Calculated properties

one Mn atom on free-standing monolayer graphene with three missing atoms forming a trivacancy, adsorbed state, relaxed / r2SCAN+rVV10 / Bader charge of Mn 1.30 e / Hirshfeld moment of Mn 3.65 μB / net spin moment 3 μB / shortest Mn-C distance 1.87 Å